Computed values

Within r2SCAN, La2NiIr3Sn4 (P-4m2) is found to have a mean Bader charge (La) of 1.63 e, a mean Bader charge (Ni) of -0.28 e, a mean Bader charge (Ir) of -1.48 e and a mean Bader charge (Sn) of 0.36 e.
Bi2ScRhO6 (P2_1/c) was studied in r2SCAN, where its mean Bader charge (Bi) equals 1.94 e, its mean Bader charge (Sc) equals 2.08 e, its mean Bader charge (Rh) equals 1.36 e and its mean Bader charge (O) equals -1.22 e.
C15 NpOs2 was studied in r2SCAN, where its mean Bader charge (Np) equals 1.36 e and its mean Bader charge (Os) equals -0.68 e.
YCo6Sn6 (Immm) was studied in r2SCAN, where its mean Bader charge (Y) equals 1.56 e, its mean Bader charge (Co) equals -0.19 e and its mean Bader charge (Sn) equals -0.07 e.
TaTeBr9 (P21/m) was studied in r2SCAN+rVV10, where its mean Bader charge (Ta) equals 2.30 e, its mean Bader charge (Te) equals 1.43 e and its mean Bader charge (Br) equals -0.41 e.
KLiU2S5 (I4/mcm) was studied in r2SCAN, where its mean Bader charge (K) equals 0.84 e, its mean Bader charge (Li) equals 0.88 e, its mean Bader charge (U) equals 2.11 e and its mean Bader charge (S) equals -1.19 e.
Within r2SCAN+rVV10, TiP2S6 (Fdd2) is found to have a mean Bader charge (Ti) of 1.88 e, a mean Bader charge (P) of 1.36 e and a mean Bader charge (S) of -0.77 e.
Within r2SCAN, Ba2MgAu3Ge4 (P-4m2) is found to have a mean Bader charge (Ba) of 1.29 e, a mean Bader charge (Mg) of 1.52 e, a mean Bader charge (Au) of -0.91 e and a mean Bader charge (Ge) of -0.34 e.
Within r2SCAN, YRuP (Pnma) is found to have a mean Bader charge (Y) of 1.64 e, a mean Bader charge (Ru) of -0.61 e and a mean Bader charge (P) of -1.03 e.
Within r2SCAN, NbPt12Ga3 (P4/mmm) is found to have a mean Bader charge (Nb) of 1.77 e, a mean Bader charge (Pt) of -0.39 e and a mean Bader charge (Ga) of 0.97 e.
Within r2SCAN, Li3Al2 (R-3m) is found to have a mean Bader charge (Li) of 0.84 e and a mean Bader charge (Al) of -1.26 e.
Within r2SCAN, VNiRhGa (I-4m2) is found to have a mean Bader charge (V) of 1.13 e, a mean Bader charge (Ni) of -0.34 e, a mean Bader charge (Rh) of -0.98 e and a mean Bader charge (Ga) of 0.19 e.
Within r2SCAN, Pt7AlSn2 (I4/mmm) is found to have a mean Bader charge (Pt) of -0.63 e, a mean Bader charge (Al) of 2.20 e and a mean Bader charge (Sn) of 1.10 e.
Within r2SCAN, Zr4PtZn3 (Pmm2) is found to have a mean Bader charge (Zr) of 1.35 e, a mean Bader charge (Pt) of -2.03 e and a mean Bader charge (Zn) of -1.13 e.
Within r2SCAN, RbTlCaF4 (I4mm) is found to have a mean Bader charge (Rb) of 0.90 e, a mean Bader charge (Tl) of 0.85 e, a mean Bader charge (Ca) of 1.65 e and a mean Bader charge (F) of -0.85 e.
GeSbCl (P2/m) was studied in r2SCAN+rVV10, where its mean Bader charge (Ge) equals 0.38 e, its mean Bader charge (Sb) equals 0.21 e and its mean Bader charge (Cl) equals -0.59 e.
calciborite (CaB2O4) was studied in r2SCAN, where its mean Bader charge (Ca) equals 1.63 e, its mean Bader charge (B) equals 2.42 e and its mean Bader charge (O) equals -1.62 e.
Sc6Mg2Fe (Amm2) was studied in r2SCAN, where its mean Bader charge (Sc) equals 0.90 e, its mean Bader charge (Mg) equals -1.23 e and its mean Bader charge (Fe) equals -2.95 e.
Au7As (Fm-3m) was studied in r2SCAN, where its mean Bader charge (Au) equals -0.03 e and its mean Bader charge (As) equals 0.22 e.
LiBaMnS3 (P2_1/m) was studied in r2SCAN, where its mean Bader charge (Li) equals 0.89 e, its mean Bader charge (Ba) equals 1.53 e, its mean Bader charge (Mn) equals 1.26 e and its mean Bader charge (S) equals -1.23 e.
Within r2SCAN+rVV10, Gd6NiCl10 (P-1) is found to have a mean Bader charge (Gd) of 1.70 e, a mean Bader charge (Ni) of -2.48 e and a mean Bader charge (Cl) of -0.77 e.
Within r2SCAN, Ir2FeSi (P4/mmm) is found to have a mean Bader charge (Ir) of -1.22 e, a mean Bader charge (Fe) of 0.74 e and a mean Bader charge (Si) of 1.69 e.
Within r2SCAN, LaMg2Sn2 (P4/mmm) is found to have a mean Bader charge (La) of 1.44 e, a mean Bader charge (Mg) of 1.34 e and a mean Bader charge (Sn) of -2.07 e.
Within r2SCAN, Co7Al3 (C2/m) is found to have a mean Bader charge (Co) of -0.82 e and a mean Bader charge (Al) of 1.92 e.